compound & case & method & remark & quadrupole coupling C_Q of ¹⁷O [MHz] & field-gradient asymmetry η \\
\hline
InGaZnO$_{4}$ (amorphous) & O atom (bonded to 2 In and 2 Zn; to 2 In and 1 Zn without the defect; 3.14 Å from the defect) at an O vacancy holding one H (charge +1; as H on metal; the missing O was bonded to 1 In, 1 Ga and 1 Zn; nearest metals In at 1.9 Å, Ga at 2.3 Å, Zn at 2.4 Å, In at 2.8 Å and In at 3.4 Å) & DFT-r2SCAN & such values missed their lab check; a learned potential made the glass & 2.05 & 0.17 \\